DFT results

O at the coincidence interface of Ru(0001) with Ta-terminated WC-type TaN(0001), one solute atom per 1.01 nm², matched at 16:13 surface cells, rotated by 13.9°, TaN strained by 2.2% and 2.2% by DFT-r2SCAN (remark: not checked against measurements; an idealized interface, with no sites tried inside the TaN; the host has moments that may be an artifact; the conductor would break within itself first) => free-surface segregation energy from an interstitial site in bulk Ru (negative if bound) (solute on the Ru fracture surface) -4.34 eV
carbon segregated at the Ru(0001)∥TiN(001) coincidence interface, A = 1.01 nm² per solute, coincidence lattice of 16:11 surface meshes, azimuthal rotation 4.3°, TiN strained by 3.1% and -0.2% by DFT-r2SCAN (remark: not checked against measurements; an idealized interface, with no sites tried inside the TiN) => free-surface segregation energy from an interstitial site in bulk Ru (negative if bound) (solute on the TiN fracture surface) 0.51 eV
hcp Ru (10-11)[1-210] symmetric tilt grain boundary containing C, 0.66 nm² per solute atom by DFT-r2SCAN (remark: not checked against measurements) => free-surface segregation energy from an interstitial site in bulk Ru (negative if bound) (solute at its most stable site on either fracture surface) -2.29 eV
C-segregated Ru(0001)/wz-AlN(000-1) coincidence interface, N-terminated, A = 0.76 nm² per solute, coincidence lattice of 4:3 surface meshes, azimuthal rotation 30°, AlN strained by 0.5% and 0.5% by DFT-r2SCAN (remark: not checked against measurements; an idealized interface, with no sites tried inside the AlN; includes a transfer of charge that parted faces wouldn't have) => free-surface segregation energy from an interstitial site in bulk Ru (negative if bound) (solute on the AlN fracture surface) -2.50 eV